Calculated properties

## amorphous Sc2O3, one H2 molecule
PBE0-D3(BJ) on r2SCAN+rVV10 geometries results
remark: not checked against measurements; a learned potential made the glass; for the intact gas, which may also react with the glass
solution energy at the lowest site (from the free gas, negative if bound, median over 5 cells): 0.32 eV